DFT results

| Crystal | Case | Method | Remark | Result |
|---|---|---|---|---|
| bare HfO2(-111) in the monoclinic phase | reaction Hf(NEtMe)4 → Hf(NEtMe)3* + NEtMe* (dissociative adsorption), surface cell area 1.31 nm² | r2SCAN+rVV10 | not checked against measurements | reaction energy relative to the separated reactants -3.49 eV; product energy referenced to the separated reactants, at the energetically preferred site found -4.24 eV |
| reaction HfCl* → Hf* + Cl* on Si-terminated HfSi(210) (axes b < c < a) | - | RPBE//rev-vdW-DF2 | this method puts whole depositions too far uphill | ΔE_rxn (species adsorbed separately) 0.93 eV |
| *CH3NH → *CH2NH + *H on the Al/Rh-terminated RhAl(110) facet | - | RPBE//rev-vdW-DF2 | not checked against measurements | ΔE_rxn (species adsorbed separately) 0.33 eV |
| adsorbed TiF4 + adsorbed H → adsorbed TiF3 + adsorbed HF on Si-terminated C54-TiSi2(111) | - | r2SCAN+rVV10//rev-vdW-DF2 | this method puts whole depositions too far uphill | ΔE_rxn (species adsorbed separately) 1.05 eV |
| Si(100)-(2×1) with H-Si-Si-H surface dimers (one H per dimer atom) | reaction Si-H* + HfI4 → Si-HfI3* + HI, 1.18 nm² surface unit cell | r2SCAN+rVV10 | not checked against measurements | reaction energy to the adsorbed products, relative to the separated reactants 0.94 eV; reaction energy including product desorption, relative to the separated reactants 1.28 eV; product desorption energy 0.34 eV |
| cyclo[CCCHCHCH]* ⟶ CHCHCCCH* on CoSi(100) with mixed Co/Si termination | - | rev-vdW-DF2 | not checked against measurements | ΔE_rxn (species adsorbed separately) 0.08 eV |
| amorphous hydrogenated silicon-rich nitride (SiN:H) with 13 atomic percent hydrogen (simulation cell Si52N56H16) | reaction Si-N + HF → Si-F + H-N of one molecule with one Si-N bond, one typical site, r(Si–N) = 1.71 Å, CN of attacked Si = 1 H + 3 N, CN of leaving N = 3 Si, θ(Si–N–Si) = 115°, 118° from the reacting bond | r2SCAN+rVV10 | this method missed its lab check on reaction energies; the glass is a bond-switching model; the attacked bond doesn't fully break | reaction energy ΔE referenced to the isolated molecule and the bare glass, negative if favorable 0.76 eV |
| amorphous Si3N4 with 4.3 NH2 and 4.3 NH per 100 Å² of surface | reaction [C5H7O2]* + Ru(tmm)(CO)3 → [C5H7O2]Ru(tmm)(CO)2* + CO (Ru(tmm)(CO)3 = tricarbonyl(trimethylenemethane)ruthenium) at a full inhibitor layer of acetylacetone (enol) (bound by Hacac + NH2* → C5H7O2* + NH3; 3.4 per nm²), 1.16 nm² surface unit cell | optB88-vdW//r2SCAN+rVV10 | not checked against measurements; its edge-sharing tetrahedra may be unusually reactive; one patch of a glass that a learned potential made; the slab has a lower form | reaction energy to the adsorbed products, relative to the separated reactants 0.45 eV; reaction energy including product desorption, relative to the separated reactants 0.64 eV |
| elementary step CHCHO* + * → HCO* + CH* on Ni(111) | - | r2SCAN+rVV10//rev-vdW-DF2 | not checked against measurements | ΔE_rxn (species adsorbed separately) 0.40 eV |
| elementary step CHNH* + * → CH* + NH* on Ir(111) | - | RPBE//rev-vdW-DF2 | not checked against measurements | ΔE_rxn (species adsorbed separately) -0.49 eV |
| the reaction Al(CH3CH(CH2)CH3)Cl* → Al(CH3CH(CH2)CH3)* + Cl* on Al/Ni-terminated NiAl(110) | - | optB88-vdW//rev-vdW-DF2 | this method puts whole depositions too far uphill | ΔE_rxn (species adsorbed separately) 0.49 eV |
| Langmuir–Hinshelwood step cyclo[C(CH)CHCHCHCHCH](a) + O(a) → cyclo[C(C)CHCHCHCHCH](a) + OH(a) over Mo(110) | - | RPBE//rev-vdW-DF2 | not checked against measurements | ΔE_rxn (species adsorbed separately) 0.86 eV |
| bare Ru(0001) slab | reaction triazole → C2H2N3* + H* (by N-H scission; triazole = 1,2,4-triazole), 1.01 nm² surface unit cell | optB88-vdW//r2SCAN+rVV10 | not checked against measurements | reaction energy to the adsorbed products, relative to the separated reactants -2.15 eV |
| Ti(N(CH3)2)2Cl2 + Al(CH3)3 → Ti(N(CH3)2)2Cl + Al(CH3)3Cl (all species adsorbed on γ-TiAl(110), Al termination) | - | rev-vdW-DF2 | this method puts whole depositions too far uphill | ΔE_rxn (species adsorbed separately) 0.48 eV |
| the reaction AlH2(acac)* → AlH2* + acac* on Al/Sc-terminated Al3Sc(111) | acac: acetylacetonate | optB88-vdW//rev-vdW-DF2 | this method puts whole depositions too far uphill | ΔE_rxn (species adsorbed separately) -0.01 eV |
| cyclo[CCCH2CH2CHCHCHCH2]* + * → cyclo[CCCH2CH2CCHCHCH2]* + H* over Rh(211) | - | rev-vdW-DF2 | not checked against measurements | ΔE_rxn (species adsorbed separately) 0.28 eV |
| the reaction Ti(NH2)* → Ti* + NH2* on N/Ti-terminated TiN(100) | - | optB88-vdW//rev-vdW-DF2 | this method puts whole depositions too far uphill | ΔE_rxn (species adsorbed separately) 1.35 eV |
| methylated amorphous SiO2 (a model of SiOCH), with 2.8 Si-CH3 and 1.4 OH per nm² | reaction CF3COOH → O2CCF3* + H* (opening one of the surface's Si-O bonds), 1.45 nm² cell | ωB97M-V//r2SCAN+rVV10 | not checked against measurements; one patch of a glass that a learned potential made; the slab may have a lower form | reaction energy to the adsorbed products, relative to the separated reactants 0.14 eV |
| SiHBr* → SiH* + Br* on the Si-terminated tetragonal WSi2(112) surface | - | RPBE//rev-vdW-DF2 | not checked against measurements; the surface itself rearranges | ΔE_rxn (species adsorbed separately) -0.35 eV |
| reaction Ta((CH3)3CN)(N(CH3)2)3(NH2)* → Ta((CH3)3CN)(N(CH3)2)2(NH2)* + N(CH3)2* on N-terminated ε-TaN(10-11) | - | optB88-vdW//rev-vdW-DF2 | this method puts whole depositions too far uphill | ΔE_rxn (species adsorbed separately) -1.53 eV |
| the reaction Ru(Me-amd)* → Ru* + Me-amd* on Ru/Si-terminated CsCl-type RuSi(110) | Me-amd: N,N'-dimethylacetamidinate | RPBE//rev-vdW-DF2 | this method puts whole depositions too far uphill | ΔE_rxn (species adsorbed separately) 0.45 eV |
| the reaction WOCl4* → WCl4* + O* on W(110) | - | optB88-vdW//rev-vdW-DF2 | this method puts whole depositions too far uphill | ΔE_rxn (species adsorbed separately) -1.04 eV |
| reaction AlH2(dmap)* → AlH2* + dmap* on Cu(111) | dmap: 1-dimethylamino-2-propoxide | r2SCAN+rVV10//rev-vdW-DF2 | this method puts whole depositions too far uphill | ΔE_rxn (species adsorbed separately) 1.14 eV |
| elementary step CH2CCH2* → CH2CCH* + H* on β-Mo2N(001) (Mo/N termination) | - | rev-vdW-DF2 | not checked against measurements | ΔE_rxn (species adsorbed separately) 0.00 eV |